Task: estimate the HSE06 result for Zn0.67Mg0.33O (wurtzite), Zr content 2.08% of cation sites, compensating cation vacancies 2.08% of cation sites (stress-free, one quasi-random Zn30Mg16ZrO48 cell, single domain) (remark: the same calculation in r2SCAN+rVV10 missed its lab check).
Answer: piezoelectric constant d33 20.0 pm/V, piezoelectric constant d31 -7.8 pm/V, piezoelectric constant d15 -7.8 pm/V and piezoelectric constant d33,f of a clamped film (along c) 10.33 pm/V

Task: estimate the HSE06 result for wurtzite AlN with 4.17% Zn on the cation sublattice and 4.17% O on the anion sublattice (stress-free, one quasi-random Al46Zn2N46O2 cell, single domain) (remark: the same calculation in r2SCAN+rVV10 missed its lab check).
Answer: piezoelectric constant d33 5.3 pm/V, piezoelectric constant d31 -2.2 pm/V, piezoelectric constant d15 -2.7 pm/V and piezoelectric constant d33,f of a clamped film (along c) 4.04 pm/V

Task: estimate the LDA result for Hf0.5Zr0.5O2 (polar orthorhombic Pca2₁) doped with Pb on 3.12% of the cation sublattice and charge-balanced by vacancies on 1.56% of O sites (stress-free, one quasi-random Zr16Hf15PbO63 cell, single domain, axis 1 the long one and 3 along the polarization as counted from fluorite) (remark: not checked against measurements).
Answer: piezoelectric constant d33 -2.9 pm/V, piezoelectric constant d31 -1.0 pm/V, piezoelectric constant d32 -3.0 pm/V, piezoelectric constant d15 -1.8 pm/V, piezoelectric constant d24 8.3 pm/V and piezoelectric constant d33,f of a clamped film (along c) -4.31 pm/V

Q: What does PBEsol give for Mg-Sn co-doped wurtzite GaN with 4.17% Mg and 4.17% Sn on the cation sites (stress-free, one quasi-random Ga44Mg2Sn2N48 cell, single domain) (remark: the same calculation in r2SCAN+rVV10 missed its lab check)?
A: The piezoelectric constant d33 is 3.1 pm/V, the piezoelectric constant d31 is -1.6 pm/V, the piezoelectric constant d15 is -3.6 pm/V and the piezoelectric constant d33,f of a clamped film (along c) is 2.29 pm/V.